Computed values

crystal; symmetry; case; method; remark; result; measured
GaAlNAs; P3m1; -0.75% uniaxial strain along [0001]; DFT (PBE); -; "density of electronic states g(E) within roughly 0.2 eV on either side of the Fermi level 0.104 states/eV per atom; energy difference ΔE with respect to the unstrained lattice 0.521 meV per atom; applied uniaxial stress (σ > 0 for tension) -1.368 GPa"; -
AlTaO4; I41md; +1.5% biaxial strain in the (001) plane; PET-OMat-S (machine-learned potential); -; "energy difference ΔE with respect to the unstrained lattice 5.229 meV per atom; half-trace of the in-plane stress tensor (compression negative) 5.174 GPa"; -
Al2AsSb; Cm; -; DFT (PBEsol); -; harmonic mean of the directional hole effective masses 0.204 m₀; -
Cs2LiInI6; P4/mmm; -; MACE-MPA-0 (machine-learned potential); doubtful: it relaxed to a cell whose proportions differ from the given one's by over 8%; V/N 45.7 A^3/atom; -
ZrSiC2; P3m1; -; r2SCAN meta-GGA; -; theoretical lowest direct band-gap energy E_dir 1.041 eV; -
NiAs-type CrTe; -; -3% biaxial strain in the (0001) plane; HSEsol; -; magnetization M 1.99 Bohr magnetons per atom; unstrained CrTe (hexagonal pyrrhotite structure, P63/mmc): saturation moment per atom = 1.2 μB (0 K)
ZnSiN2; R3m; -1.5% biaxial strain in the (10-10) plane; r2SCAN+rVV10; -; "energy difference ΔE with respect to the unstrained lattice 5.790 meV per atom; half-trace of the in-plane stress tensor (compression negative) -6.063 GPa"; -
Rb6OBr4; R-3c; on the lattice of Cs6OBr4; DFT (PBE); -; "mean distance to the closest neighbouring atom 3.113 Å; mean radius of the first coordination shell around the rubidium site 2.784 Å"; -